Task: estimate the TM result for a neutral Se-on-In antisite (Se(In)) in a sheet of InSb2Se (calculated in a cell of 36 atoms) (remark: doubtful).
Answer: electron work function 5.3 eV

Task: estimate the vdW-DF-C09 result for the (101) surface plane of tetragonal CaIrTa (P4/nmm, No. 129) (7.5 Å thick).
Answer: electron work function 3.2 eV

Q: What does HSE12 give for a (100) thin film of Hf2In5 (≈10-Å-thick layer)?
A: The electron work function is 3.8 eV.

Q: What does DFT-HSE06 give for the (100) surface of ScNi2P2 (I4/mmm) (5.6 Å film)?
A: The electron work function is 4.3 eV.